Computed values

N12 gives Y2PtAg (space group P4/mmm) a DOS near EF (about ±0.4 eV) of 0.716 states/eV per atom.
r2SCAN+rVV10 gives Fe2PtPdNi2 (110) (space group P4/mmm) (thickness t = 5.6 Å) a WF of 4.88 eV.
r2SCAN+rVV10 predicts that Sc2LiAl2 (space group P4/mbm) has an average volume per atom of 20.1 Å3/atom.
GGA-PBEsol gives Mn3Pd7 (100) (space group C2/m) (thickness t = 13.6 Å) (remark: not the ground state) a γ_surf of 1.88 J m-2.
GGA-PBEsol gives the (010) surface of Ta2W4Mo (space group Cm) (11.2 Å film) a γ_surf of 3.35 J m-2.
EV93 gives TaRh2 (001) (space group I41/amd) (thickness t = 6.0 Å) a WF of 4.16 eV.
AM05 predicts that Cd4Hg2Se5Te (space group Cm) has a computed HOMO-LUMO gap of 0.077 eV.
r²SCAN gives Sn substituting for V in VRh3 (space group Pm-3m) (1 in 8) a substitution energy E_sub of 0.37 eV.
r2SCAN+D3(BJ) gives an Ir_Ta center in Ta2O5 (space group Cmmm) (1 out of 8) a substitution energy E_sub of 9.14 eV.
GGA-PBEsol predicts that a Hf_Eu center in EuNbO4 (space group C2/c) (1 out of 4) has a cell parameter a of 7.584 Å, a lattice constant b of 10.95 Å, a c of 5.297 Å, a mean dopant–neighbour distance over the 8 closest atoms of 2.211 Å and a volumetric strain based on volume per atom of -2.225 %.
HSE predicts that a Cu_Co center in Y2CoZn (space group Fm-3m) (1 out of 8) has a DOS near EF (about ±0.4 eV) of 0.516 states/eV per atom.
PBEsol+DMFT gives a neutral Ga vacancy in FeNi6Ga (space group P4/mmm) (32-atom cell) a max. long-lived d moment (PM state) of 2.538 μ_B and a largest instantaneous d-shell magnetic moment of 2.765 μ_B.
LAK gives a neutral H interstitial in SrPb2SnTe4 (space group P4/mmm) (32-atom cell, from the pure elements) (remark: doubtful: it includes the strain energy of another functional's geometry) an E_f of 1.12 eV.
HSE predicts that the (100) surface of MnRh2Sb (space group I4/mmm) (6.1 Å film) has a net spin moment of 1.12 Bohr magnetons per atom.
HSE gives NiSn4 (space group P4/nbm) a computed band gap of 0.00 eV.
rVV10 gives a neutral H_i center in MnNiCl6 (space group P-31m) (relative to the pure elements, supercell of 24 atoms) an E_f of -0.08 eV.